Simulation summary

1. cobalt (P63/mmc, hexagonal), close-packed steps (A and B in turn) on the (0001) surface, unreconstructed, one layer high: PBEsol (remark: not checked against measurements; not resolved from the numerical error) prefactor A of the repulsive energy per unit length A/w² between steps a distance w apart -11 meV Å
2. W (Im-3m), step along [1-11] on the (110) surface, unreconstructed, one layer high: RPBE on rescaled PBEsol geometries (remark: not checked against measurements; not resolved from the numerical error) prefactor A of the repulsive energy per unit length A/w² between steps a distance w apart 8 meV Å
3. Rh (Fm-3m), step along [1-10] on the (110) surface, unreconstructed, one layer high: RPBE on rescaled PBEsol geometries (remark: not checked against measurements; not converged with the slab's thickness or the k-mesh; not resolved from the numerical error) prefactor A of the repulsive energy per unit length A/w² between steps a distance w apart 70 meV Å
4. iridium (Fm-3m, cubic), step along [001] on the (110) surface, unreconstructed, one layer high: LDA on rescaled PBEsol geometries (remark: not checked against measurements; not converged with the slab's thickness or the k-mesh; not resolved from the numerical error) prefactor A of the repulsive energy per unit length A/w² between steps a distance w apart 368 meV Å